Computed values

* NaEu4S5 (I4/m): r2SCAN+rVV10 mean Na Bader volume 9.3 Å3, mean Eu Bader volume 19.1 Å3, mean S Bader volume 31.9 Å3
* IrSr$_3$KO$_6$ (R$\bar{3}$c, No. 167): DFT-r2SCAN mean K Bader volume 16.8 Å3, mean Sr Bader volume 16.8 Å3, mean Ir Bader volume 11.2 Å3, mean O Bader volume 14.2 Å3
* C$_{19}$H$_{15}$BBrNO$_2$ (P$\bar{1}$, No. 2): r2SCAN+rVV10 shifted to the HSE06 gap static index of refraction (electronic only) 1.90, electronic contribution to the dielectric constant 3.61, real part of the complex refractive index at 589 nm 2.02, long-wavelength Δn 0.380, refractive-index anisotropy at 589 nm 0.508, energy at which direct absorption first reaches 1 per micrometre 2.74 eV
* Au$_6$AgCu (P4/mmm, No. 123): DFT-r2SCAN V/N 16.8 Å³/atom
* ZnPd$_3$Mn$_2$ (P2/m, No. 10): DFT-r2SCAN average net Bader charge per Mn atom 0.80 e, average net Bader charge per Pd atom -0.67 e, average net Bader charge per Zn atom 0.42 e
* Co$_3$NiO$_8$ (R$\bar{3}$m, No. 166): r2SCAN+U+rVV10 mean Ni Bader volume 6.7 Å3, mean Co Bader volume 6.7 Å3, mean O Bader volume 11.5 Å3
* CdHg$_3$Cl$_8$ (R$\bar{3}$m, No. 166): r2SCAN+rVV10 shifted to the HSE06 gap refractive index for 589 nm light polarised normal to the c axis 2.06, refractive index n in the crystallographic c direction at λ = 589 nm 2.00
* Ag$_2$SrGeSe$_4$ (Pmn2$_1$, No. 31): r2SCAN+rVV10 energy above the ground-state hull 62 meV/atom, cohesive energy of the solid 3.62 eV atom⁻¹, mass density 5.34 g cm⁻³
* GaTa2V2Se8 (Imm2): DFT-r2SCAN m$_e$* 1.20 m_0
* Y7Te2 (Pnma): r2SCAN+rVV10 shortest Y–Te bond length 3.08 Å, Y–Y nearest-neighbor distance 3.35 Å
* FeGeSe (P2$_1$/c, No. 14): DFT-r2SCAN elastic stiffness constant C$_{46}$ 0.6 GPa
* C$_{11}$H$_{16}$ClNO$_2$ (P$\bar{1}$, No. 2): r2SCAN + spin-orbit coupling valence-band spin splitting 0.00 meV, linear spin-splitting coefficient for holes 0.00 eV Å, magnitude of the conduction-band spin splitting 0.00 meV, SOC-induced spin-splitting parameter α (conduction band) 0.00 eV Å
* Ni2GaTe3 (P-3m1): r2SCAN+rVV10 average net Bader charge per Ni atom -0.07 e, average net Bader charge per Ga atom 0.38 e, average net Bader charge per Te atom -0.08 e
* La2PdPt3Zn4 (P-4m2): DFT-r2SCAN bare intraband plasma frequency ħω_p 4.30 eV, smallest principal Drude plasma energy ħω_p 3.74 eV, position of the lowest plasmon resonance 10.93 eV, −ε$_1$/ε$_2$ at 633 nm 0.47, solar absorptance of an opaque sample 38 %, daylight transmission at 10 nm thickness 35 %
* Ni$_7$VSb$_2$As$_2$ (I4/mmm, No. 139): r2SCAN + spin-orbit coupling m$_{orb}$(V) for M ∥ c 0.000 Bohr magnetons, local orbital moment on V for spin quantisation along the a axis 0.002 Bohr magnetons
* RuPbLi$_2$Cl$_8$ (P$\bar{1}$, No. 2): r2SCAN+rVV10 V/N 23.6 Å³/atom
* Nb2NiSi2 (C2/m): DFT-r2SCAN shortest Ni–Si bond length 2.21 Å, shortest Nb–Si bond length 2.61 Å
* C$_8$H$_{10}$ClN$_3$O (P$\bar{1}$, No. 2): r2SCAN+rVV10 energy separation between the two highest valence bands 0.22 eV
* NbSnS$_2$ (P$\bar{6}$m2, No. 187): DFT-r2SCAN intraband plasma frequency 3.90 eV, rms electron group velocity at E$_F$ 7.10 ×10⁵ m/s, ρ·λ 26.9 ×10⁻¹⁶ Ω m², lowest plasma frequency ω$_p$ 1.95 eV, highest plasma frequency ω$_p$ in any direction 4.57 eV, ρ$_{0λ}$ along the best axis 20.5 ×10⁻¹⁶ Ω m²
* NbCoAuZn (P4mm): DFT-r2SCAN interband ε$_2$ at 0.5 eV 50, interband ε$_2$ at 0.75 eV 38, interband ε$_2$ at 1 eV 43, interband ε$_2$ at 1.25 eV 35, interband ε$_2$ at 1.5 eV 26, interband ε$_2$ at 2 eV 20
* Cs2LiEuBr6 (Fm-3m): r2SCAN+rVV10 magnetization M 0.00 μB/atom
* In$_2$K$_2$GeO$_6$ (C2/m, No. 12): DFT-r2SCAN m*$_h$,b 1.6 m_0, hole effective mass at 7° from the a axis 6.0 m_0, hole effective mass at 7 degrees from the direction perpendicular to the ab plane 26 m_0
* MgY$_6$S$_8$ (Fm$\bar{3}$m, No. 225): DFT-r2SCAN electric field gradient V$_{zz}$ at Y -1.08 ×10²¹ V/m², η of the EFG at Y 0.22, electric field gradient V$_{zz}$ at Mg 0.00 ×10²¹ V/m²
* YSc2Ir (Cmcm): DFT-r2SCAN magnetization M 0.23 μB/atom
* PdIrRh$_6$ (C2/m, No. 12): DFT-r2SCAN R(450 nm) 78 %, R(550 nm) 81 %, R(633 nm) 82 %, R(650 nm) 82 %
* C13H23ClO (P21): r2SCAN+rVV10 occupation n_2p per C atom 3.0, carbon 2p band centre (filled states only, valence band top at zero) -3.98 eV, occupation n_1s per H atom 0.7, hydrogen 1s band centre (filled states only, valence band top at zero) -4.56 eV, occupation n_2p per O atom 4.8, oxygen 2p band centre (filled states only, valence band top at zero) -3.04 eV
* AuIr$_3$Sr$_2$Ge$_4$ (P$\bar{4}$m2, No. 115): DFT-r2SCAN average net Bader charge per Sr atom 1.41 e, average net Bader charge per Ir atom -1.09 e, average net Bader charge per Au atom -0.64 e, average net Bader charge per Ge atom 0.27 e
* AcCuGa6 (P4/mmm): DFT-r2SCAN V/N 19.2 Å³/atom
* AuPd$_2$Se$_3$ (P$\bar{3}$m1, No. 164): DFT-HSE06 calculated SOC-corrected band gap 0.00 eV
* C$_8$H$_{16}$Cl$_2$CuHg$_2$N$_8$ (P$\bar{1}$, No. 2): DFT-HSE06 calculated band gap 3.90 eV
* Zn$_3$RhCa$_2$ (P6$_3$/mmc, No. 194): DFT-r2SCAN spectral extent of optical hyperbolicity 0.00 eV, interband ε$_2$ averaged over 800–2500 nm 37
* La2O2(O2) (Amm2): DFT-r2SCAN a-axis hole mass m$_h$,a 0.95 m_0, m*$_h$,∥c 1.8 m_0, m*$_h$,b 2.3 m_0